Mo3Si (trimolybdenum silicide) (#223), V_Mo–O complex, O coordinated by 1 Si and 2 Mo, vacancy formation energy included, O from H2O releasing H2, removed Mo referenced to elemental Mo; r2SCAN+rVV10 on rescaled r2SCAN geometries (remark: not checked against measurements); solution energy E_sol excluding zero-point energy: 3.17 eV; dissolution energy with r2SCAN zero-point correction: 2.94 eV
an extra Ir atom in amorphous Ti35Al15N50, relaxed from the largest voids, mean over sites; PBEsol on r2SCAN geometries (remark: not checked against measurements; a learned potential made the glass); E_sol vs. bulk Ir: 0.79 eV
MoSi2 (moly disilicide) (#139), Na-on-Mo substitution; PBEsol on r2SCAN geometries (remark: not checked against measurements; may not be converged with the cell's size); E_sol(Na), μ_Na = E_bulk(Na), μ_Mo = E_bulk(Mo): 4.80 eV
HfN (hafnium(III) nitride) (#225), V_N–F complex, F uptake from HF with H2 evolution, at a site bordered by 6 Hf, counting the cost of creating the vacancy by moving one N to its elemental phase; r2SCAN (remark: not checked against measurements); solution energy E_sol excluding zero-point energy: 4.09 eV; E_sol (with ZPE): 4.00 eV
added Ta atom in a-Ti47N33O20, largest-void insertion with ionic relaxation, mean of the per-site values; PBEsol on r2SCAN geometries (remark: not checked against measurements; a learned potential made the glass); E_sol vs. bulk Ta: 0.23 eV
amorphous SiO_x network with stoichiometry x = 1.75 (represented by Si40O70), one H2O molecule, lowest-energy site in one cell, centered 2.5 Å from the nearest atom of the pristine glass, shortest contact H–O 1.88 Å; PBE0-D3(BJ) on r2SCAN+rVV10 geometries (remark: not checked against measurements; the glass is a bond-switching model); dissolution energy (referenced to the free gas, negative if favorable): -0.49 eV
AlTiN2 (#141), Ni-on-Al substitution, atomically ordered alloy; r2SCAN (remark: not checked against measurements); E_sol(Ni), μ_Ni = E_bulk(Ni), μ_Al = E_bulk(Al): 2.51 eV
TiAl3 (titanium trialuminide) (#139), In-on-Ti substitution; PBEsol on r2SCAN geometries (remark: not checked against measurements); E_sol(In), μ_In = E_bulk(In), μ_Ti = E_bulk(Ti): 2.94 eV